Computed values

- subsurface C_i in CuAl2(001) (θ phase, Al termination), 1.4 × 10¹⁴ C atoms/cm², most stable position in the 2.15–4.3 Å depth range: rev-vdW-DF2 height of C relative to the top atomic plane of the clean surface -3.58 Å, distance between C and the closest Al atom 1.98 Å, Bader charge on C -2.76 e
- C substituting for one Co atom at a depth of 3.8 Å in Co/Si-terminated CoSi2(110): rev-vdW-DF2 height of C relative to the top atomic plane of the clean surface -4.13 Å, off-site displacement of C 0.34 Å, distance between C and the closest Si atom 2.06 Å, Bader charge on C -2.10 e, maximal displacement magnitude among host atoms 0.19 Å
- C in place of one Ti atom 4.7 Å below the Si-terminated C54-TiSi2(111) surface, axes a < b < c, C relaxes off the site: rev-vdW-DF2 (remark: the clean surface is partly reconstructed; metastable, as a structure with a displaced host atom lies lower) height of C relative to the top atomic plane of the clean surface -3.28 Å, off-site displacement of C 1.79 Å, distance between C and the closest Si atom 1.90 Å, distance between C and the closest Ti atom 2.05 Å, Bader charge on C -2.20 e, maximal displacement magnitude among host atoms 0.41 Å
- C in place of one Rh atom 2.2 Å below the stepped Rh(211) surface, C relaxes off the site: rev-vdW-DF2 (remark: metastable, as a structure with a displaced host atom lies lower) height of C relative to the top atomic plane of the clean surface -0.46 Å, off-site displacement of C 2.13 Å, distance between C and the closest Rh atom 1.94 Å, Bader charge on C -0.42 e, maximal displacement magnitude among host atoms 0.07 Å
- transition state for diffusion of C into the stepped Mo(321) surface, carbon coverage 1.8 nm⁻², connecting the most favorable sites on the surface and at most 2.15 Å beneath it: rev-vdW-DF2 height of C relative to the top atomic plane of the clean surface -1.08 Å, distance between C and the closest Mo atom 1.93 Å, Bader charge on C -1.23 e
- C in place of one Pd atom 3.9 Å below the Pd(100) surface, C relaxes off the site: rev-vdW-DF2 height of C relative to the top atomic plane of the clean surface -1.69 Å, off-site displacement of C 2.19 Å, distance between C and the closest Pd atom 1.94 Å, Bader charge on C -0.22 e, maximal displacement magnitude among host atoms 0.25 Å
- interstitial carbon just below the Ni/Si-terminated (111) surface of NiSi, axes b < a < c, 1.3 C atoms/nm², most stable site 2.15 to 4.3 Å deep: rev-vdW-DF2 height of C relative to the top atomic plane of the clean surface -2.82 Å, distance between C and the closest Si atom 1.85 Å, distance between C and the closest Ni atom 1.96 Å, Bader charge on C -1.93 e
- TS geometry for migration of atomic carbon into Ru(10-10), carbon coverage 1.4 nm⁻², connecting the most favorable sites on the surface and at most 2.15 Å beneath it: rev-vdW-DF2 height of C relative to the top atomic plane of the clean surface 0.13 Å, distance between C and the closest Ru atom 1.84 Å, Bader charge on C -0.58 e
- single C_Si defect 1.4 Å beneath the Si-terminated NiSi2(111) surface, off-site relaxation of C: rev-vdW-DF2 (remark: metastable, as a structure with a displaced host atom lies lower) height of C relative to the top atomic plane of the clean surface 0.61 Å, off-site displacement of C 2.35 Å, distance between C and the closest Si atom 1.82 Å, distance between C and the closest Ni atom 1.89 Å, Bader charge on C -1.69 e, maximal displacement magnitude among host atoms 0.27 Å
- saddle point for C migration into the Si-terminated (011) surface of IrSi, axes b < a < c, 1.3 C atoms/nm², between its most stable site on the surface and that up to 2.15 Å deep: rev-vdW-DF2 height of C relative to the top atomic plane of the clean surface -1.65 Å, distance between C and the closest Ir atom 1.92 Å, distance between C and the closest Si atom 2.04 Å, Bader charge on C -0.93 e
- single C-for-Nb substitution 3.3 Å under the terminating Si plane of NbSi2(10-12), off-site relaxation of C: rev-vdW-DF2 (remark: a host atom moved far off its site) height of C relative to the top atomic plane of the clean surface -3.29 Å, off-site displacement of C 1.26 Å, distance between C and the closest Si atom 1.90 Å, Bader charge on C -2.19 e, maximal displacement magnitude among host atoms 1.34 Å
- substitutional C at a top-layer Si site of the Si-terminated tetragonal WSi2(112) surface, off-site relaxation of C: rev-vdW-DF2 height of C relative to the top atomic plane of the clean surface -1.26 Å, off-site displacement of C 1.75 Å, distance between C and the closest Si atom 1.89 Å, Bader charge on C -2.19 e, maximal displacement magnitude among host atoms 0.36 Å